Compound; Space group; experiment; Functional; Result
Ca15CdAl24O52; R3m, rhombohedral; -; r²SCAN; "density 2.68 g/cm³; energy above competing phases 40 meV/atom; cohesive energy 6.13 eV/atom"
MnF3; R-3c; "MnF3 (C2/c): cohesive energy = 4.12 eV per atom (heats of formation); MnF3 (triclinic, distorted rhombohedral, P-1): density = 3.66 g/cm³ (powder, X-ray diffraction)"; r²SCAN; "density 3.44 g/cm³; cohesive energy 4.31 eV/atom; states at Fermi level 0.047 per eV per atom"
Pr12Si5Se28; P1; Pr3Si1.25Se7 (alloy, hexagonal, P63): density = 5.7899 g/cm³ (X-ray density); r2SCAN+rVV10; "density 5.71 g/cm³; energy above competing phases 4 meV/atom"
RbGeS2; Pnma, orthorhombic; -; r²SCAN; "density 3.16 g/cm³; energy above competing phases 2 meV/atom; cohesive energy 3.57 eV/atom"
Pd5B; P21/c; -; revTPSS; "density 11.14 g/cm³; states at Fermi level 0.34 per eV per atom"
WCd3Zn4Sn8Sb16; I-4; -; r2SCAN+rVV10; "density 5.89 g/cm³; energy above competing phases 110 meV/atom; cohesive energy 2.81 eV/atom"
Zr4Fe4Ge7; I4/mmm, tetragonal; -; r²SCAN; "density 7.73 g/cm³; energy above competing phases 0 meV/atom; cohesive energy 5.08 eV/atom; states at Fermi level 0.45 per eV per atom"
SrCo2Al9; P6/mmm, hexagonal; density = 3.49 g/cm³ (single crystal, measured density); r²SCAN; "density 3.58 g/cm³; energy above competing phases -53 meV/atom; cohesive energy 4.03 eV/atom; states at Fermi level 0.13 per eV per atom"